r2SCAN run on trinickel silicide (I-4) finished: density = 7.79 g/cm³, energy above competing phases = 80 meV/atom, cohesive energy = 5.01 eV/atom, states at Fermi level = 0.62 per eV per atom [experimental value: Ni3Si (cubic, Pm-3m): density 7.87 g/cm³ (calculated from X-ray lattice constants)]
PBE run on Nb3IrB3 (C2/m) finished: density = 10.04 g/cm³, energy above competing phases = 44 meV/atom, cohesive energy = 7.44 eV/atom, states at Fermi level = 0.43 per eV per atom
r2SCAN run on MnFe (Pm-3m) finished: density = 7.26 g/cm³, cohesive energy = 3.81 eV/atom, states at Fermi level = 0.521 per eV per atom
r²SCAN+U run on Li2MoO2 (Immm) finished: density = 4.33 g/cm³
r²SCAN+rVV10 run on cesium tin iodide (C2/m) finished: density = 4.55 g/cm³, energy above competing phases = 43 meV/atom, cohesive energy = 2.75 eV/atom
PBE run on ScPtGa (Pnma) finished: density = 9.74 g/cm³, energy above competing phases = -73 meV/atom, cohesive energy = 5.15 eV/atom, states at Fermi level = 0.47 per eV per atom
r2SCAN run on Ag7Fe2O2Cl9 (I4/mmm) finished: density = 4.87 g/cm³, cohesive energy = 3.20 eV/atom, states at Fermi level = 0.245 per eV per atom
r2SCAN run on distrontium cerate (Pbam) finished: density = 5.51 g/cm³, energy above competing phases = -36 meV/atom, cohesive energy = 6.04 eV/atom
r²SCAN+U run on SrMnOF4 (Imma) finished: density = 4.24 g/cm³
PBE run on Y3Ge4 (Cmcm), spin-paired calculation finished: density = 5.91 g/cm³, cohesive energy = 4.74 eV/atom, states at Fermi level = 0.33 per eV per atom
HSE06 run on NaBa2O (Cmme) finished: density = 2.88 g/cm³
r2SCAN run on K2Os2O9 (R-3) finished: density = 4.54 g/cm³, energy above competing phases = 78 meV/atom, cohesive energy = 4.59 eV/atom